Computed values

A surface O atom (bonded to 2 Ti, and to Mo of the adsorbate; 0.3 Å above the adsorbate-free surface's top heavy atom) beside reacted MoOCl4 (split into Cl3MoO (on O and Ti) and Cl (on Ti)) on clean (101) face of TiO2 in the anatase structure (surface coverage 0.86 nm⁻²) was studied in r²SCAN ΔSCF on r²SCAN+rVV10 geometries (remark: its lab check passed, but had no case like this; other products may be lower), where its BE(O 1s) relative to E_vac of the surface prior to adsorption (single-line experimental calibration) equals 536.82 eV, its O 1s binding energy shift relative to the substrate peak equals 1.24 eV, its O 1s initial-state shift vs. the substrate line equals 1.21 eV and its O 1s XPS shift due to final-state effects, measured from the substrate's own peak equals 0.03 eV. Within HSE06 ΔSCF on r²SCAN+rVV10 geometries, an O atom (bonded to H and C, and to Si of the surface) of intact adsorbed iPrOH on clean Si(100)-p(2×2) with buckled dimers (surface coverage 0.85 nm⁻²) is found to have a BE(O 1s) relative to E_vac of the surface prior to adsorption (single-line experimental calibration) of 539.72 eV.